DFT results

Calculations on a shorted capacitor of polar (Pca21) ZrO2 (001) between SrO-ended SrVO3(001) electrodes (8 cation planes thick, cubic perovskite SrVO3 strained to fit the film, abrupt single-domain model, polarization counted from cubic fluorite) with r²SCAN+rVV10 (remark: not checked against measurements; the electrode is strained by up to 6.3%; sensitive to spin) yield an E_z in the film (+z along the out-of-plane polarization) of 3.3 MV/cm.
With DFT-r2SCAN, we obtain for an O atom (bonded to 4 In; 3.25 Å from the defect) at an O vacancy (charge 0; the missing O was bonded to 3 In; nearest metals In at 1.7 Å, In at 2.0 Å, In at 2.2 Å, In at 3.2 Å and In at 3.3 Å) in amorphous In-Ga-O with In:Ga = 2:1 (remark: such values missed their lab check; a learned potential made the glass) a ¹⁷O quadrupolar coupling constant C_Q of -2.23 MHz and a quadrupole asymmetry parameter η of 0.82.
With r²SCAN molecular dynamics, we obtain for the recoil ejection of Zn from the surface of hydroxylated wurtzite ZnO(0001), with 5.6 bridging OH per nm² (kick along the outward normal to the Zn atom, which has 4 Zn-O bonds to the surface and lies 2.37 Å below the highest atom, 1.08 nm² cell at 0 K, one trajectory after a recoil of 12.24 eV, the departing fragment being the kicked atoms with any ligands that hung on them, less any that have broken away) an E_⊥ of the departing fragment at 8.8 fs of 11.29 eV, an E_⊥ of the departing fragment at 17.8 fs of 8.71 eV, an E_⊥ of the departing fragment at 28.23 fs of 6.36 eV, an E_⊥ of the departing fragment at 41.73 fs of 4.54 eV, an E_⊥ of the departing fragment at 56.73 fs of 3.44 eV and an E_⊥ of the departing fragment at 73.23 fs of 2.67 eV.
With LAK with a full core hole on r²SCAN geometries, we obtain for an O atom (neighbours In at 2.18 Å (which has 6 O), In at 2.18 Å (5 O), In at 2.19 Å (6 O), In at 2.30 Å (6 O)) in amorphous In-Zn-O with In:Zn = 2:1 (defect-free, quenched sample 1, 1 eV broadening, energy scale calibrated to ZnO's measured peak) (remark: such values missed their lab check; a learned potential made the glass) an O K-edge onset energy (σ = 0.25 Mb) of 531.83 eV, a center of gravity of the O K-edge absorption from 528 to 548 eV of 537.97 eV, an energy of the 1st of 2 peaks in the oxygen K-edge X-ray absorption spectrum of 533.7 eV and an O K-edge photoabsorption peak location (no. 2 of 2) of 538.2 eV.
Calculations on the band of the antisymmetric N-H stretch of hydrogen-bonded NH2 bonded to Si (one mode per cell) at the reacting site after the step N-H* + Hf(NMe2)4 → N-Hf(NMe2)3* + HNMe2 on amorphous Si3N4 with 4.3 NH2/nm² and 4.3 NH/nm² (1.2 nm² cell) with DFT-PBEsol (remark: one small patch, and a learned potential made the glass; the product may have lower forms) yield a bond length averaged over the stretching bonds of 1.018 angstrom.
Calculations on an O atom (bonded to 1 In and 2 Ga; to 2 In and 1 Ga without the defect; 3.00 Å from the defect) at an O vacancy holding two H (charge 0; as two H on metals; the missing O was bonded to 1 In, 2 Ga and 1 Zn; nearest metals Ga at 2.0 Å, Ga at 2.2 Å, In at 2.3 Å, Zn at 2.8 Å and Ga at 3.4 Å) in a-InGaZnO (In:Ga:Zn = 2:3:1) with LAK on r²SCAN geometries (remark: such values missed their lab check; a learned potential made the glass) yield a ¹⁷O quadrupolar coupling constant C_Q of -3.44 MHz.
Calculations on chlorine-doped 2H-WS2 (P63/mmc) at a doping concentration of 2.3×10²¹ cm⁻³ (6.25% of S sites) (bulk layered crystal, periodic array of neutral dopants, at the undoped r2SCAN+rVV10 lattice, site symmetry 3m, no spin-orbit coupling) with r²SCAN on r²SCAN+rVV10 geometries (remark: the same calculation in HSE06 missed its lab check; another form is close in energy, and other methods may prefer it) yield a c-axis optical effective mass of the undoped host at the same electron density in the rigid-band approximation of 0.756 m_e and an optical effective mass for E ⊥ c (pure host, rigid bands, equal electron count) of 0.600 m_e.
Calculations on the reaction of ScF2(H2O)–OSc(OH)2(H2O) (model compound for Sc2O3) with HF and the H3O⁺ ion that cleaves the Sc–O linkage in water (3 further explicit waters, etchant at 1 mol/L, its parts already together, a path on which the metal first binds the new group) with ωB97M-V/SMD//B3LYP-D4 (remark: this method missed its lab check; includes the metal's uptake of water; the metal may hold too few waters; forms with a further bridge, which can be much lower, were left out) yield a free energy of the pre-reaction complex with respect to the isolated reactants at 25 °C of -173.9 kJ/mol.
With DFT-r2SCAN, we obtain for an O atom (bonded to 4 Zn; 3.29 Å from the defect) at an O vacancy (charge 0; the missing O was bonded to 1 In and 3 Zn; nearest metals Zn at 1.5 Å, Zn at 1.5 Å, In at 2.1 Å, Zn at 2.5 Å and Zn at 3.0 Å) in amorphous In-Zn-O with In:Zn = 1:3 (remark: not checked against measurements; a learned potential made the glass; it may ionize in a larger cell; with the core hole its sign may differ) an initial-state ΔBE(O 1s) vs. the O mean in the defect-free film of 0.47 eV and an initial-state oxygen 1s core-electron binding energy minus that of the same atom without the defect of -0.13 eV.
Calculations on Y on Zr's site next to interstitial H in HfZrO4 (space group Pc) (net spin 1 μB at charge -1 and 0 μB at charge -2, in a metastable form at charge -1) with DD-r²SCAN (remark: one charge is never the lowest (negative U)) yield a generalized coordinate change ΔQ, charge states -1/-2 of 5.07 amu^½ Å and a max. atomic displacement, -1/-2 of 0.56 angstrom.
Calculations on the recoil ejection of Cl from the surface of AlN(0001), with NH2 on three in four of the top Al atoms and NH3 on the rest, then modified (NH2 replaced by Cl: 1.0 per nm²) (kick along the outward normal to the Cl atom, which has 1 Cl-Al bond to the surface and lies 0.22 Å below the highest atom, 1.00 nm² cell at 0 K) with HSE06 on r²SCAN geometries (remark: not checked against measurements) yield an E_removal (neutral Cl to infinite separation, unrelaxed) of 5.21 eV.
Calculations on gaseous Mo(N(CH3)2)3(NH2NH) with ωB97M-V//ωB97X-D3(BJ) yield a ground-state multiplicity of 1.
Calculations on an O atom (bonded to 4 In at 2.11 to 2.52 Å) in a-InGaZnO (In:Ga:Zn = 3:1:1) (defect-free, quenched sample 8) with DFT-r2SCAN (remark: such values missed their lab check; a learned potential made the glass) yield a ¹⁷O quadrupolar coupling constant C_Q of 3.12 MHz and a quadrupole asymmetry parameter η of 0.67.
Calculations on the aqueous cleavage of the In-N bond of InCl2(H2O)-NHIn(OH)2(H2O) (a cluster model of InN) by OH⁻ (3 further explicit waters, etchant at 1 mol/L, hydrolysis) with LC-ωPBE-D3(BJ)/SMD//B3LYP-D4 (remark: this method missed its lab check; includes the metal's uptake of water; the metal may hold too few waters; forms with a further bridge, which can be much lower, were left out) yield a free energy of the pre-reaction complex with respect to the isolated reactants at 25 °C of -46.6 kJ/mol, a Gibbs energy of activation Δ‡G from separated reactants (indium–nitrogen bond cleavage, T = 25 °C) of 13.3 kJ/mol and a G_rel of the product complex (25 °C, reference: infinitely separated reactants) of -58.3 kJ/mol.
With DD-PBE0 on HSE06 geometries, we obtain for an oxygen–tungsten defect pair (O_i–W_Hf) in monoclinic HfO2 (space group P21/c, monoclinic) (charge +1, spin 1/2, about C1 symmetry, nucleus: Hf with 7 O at 2.05 to 2.27 Å, 3.05 Å from the atom with the most spin) (remark: this charge is never the stable one) a net unpaired spin inside the atomic Voronoi polyhedron of -0.009 electrons.
Calculations on an ordered monolayer of the carboxylic acid C19H38O2 (R-COOH → RCOO* + H*, R = octadecyl, H* on a surface anion) on bare α-Al2O3(1-102) (4.11 molecules per nm², 1 per cell) with BEEF-vdW on rev-vdW-DF2 geometries (remark: not checked against measurements) yield a reaction energy per molecule relative to the uncoated surface and gas-phase molecules (negative = favorable) of -3.66 eV.